selenium-doped GaSb (F-43m) with a dopant concentration of 5.5×10²⁰ atoms/cm³ (3.12% of the antimony replaced), periodic impurities in the neutral charge state, lattice vectors from r2SCAN+rVV10 before doping / r²SCAN (remark: the same calculation in HSE06 missed its lab check) / optical effective mass change with SOC relative to the value without SOC (undoped host, rigid bands, equal electron count) 1 %
germanium-doped GaP (F-43m) with a dopant concentration of 7.7×10²⁰ atoms/cm³ (3.12% of the phosphorus replaced), periodically repeated neutral dopants, lattice constants fixed at the undoped r2SCAN values / r²SCAN (remark: the same calculation in HSE06 missed its lab check) / Δm*$_{opt}$/m*$_{opt}$ due to SOC (undoped host, rigid bands, same p) 5 %
InAlP2 (P-4m2) with Zn on 3.12% of the In sites (3.4×10²⁰ cm⁻³), ordered alloy, periodic array of neutral dopants, at the undoped r2SCAN lattice / r²SCAN (remark: the same calculation in HSE06 missed its lab check) / Δm*$_{opt}$/m*$_{opt}$ due to SOC (undoped host, rigid bands, same p) 3 %
CdTe (F-43m) with P on 3.12% of the Te sites (4.5×10²⁰ cm⁻³), periodic array of neutral dopants, at the undoped r2SCAN+rVV10 lattice / r²SCAN (remark: the same calculation in HSE06 missed its lab check) / Δm*$_{opt}$/m*$_{opt}$ due to SOC (undoped host, rigid bands, same p) 8 %